Calculated properties

According to r²SCAN, CaSm3C (R3m, no. 160) (remark: 4f moments left out; the magnetic order is undecided) has a maximum on-site magnetic moment of 0.24 μB, a μ_0M_s of 0.08 T and an abs((N_↑ − N_↓)/(N_↑ + N_↓)) at EF of 16 %.